{"formula": "interstitial H in amorphous SnO2", "case": "156-atom sample no. 1, Fermi level at the conduction band minimum, against ½H2", "xc": "HISS", "remark": "a learned potential made the glass; not checked against measurements; includes a lasting rearrangement of the glass", "formation energy at the most stable site (charge -1, as a hydroxyl beside two trapped electrons) [eV]": -1.05}